We ran r2SCAN on TmHfN₂(110) in P4/mmm and found that its electron work function is 1.68 eV.
We ran HSE06 on Ga₄Sb₂O₉ in Pbam and found that its theoretical smallest direct gap is 4.12 eV.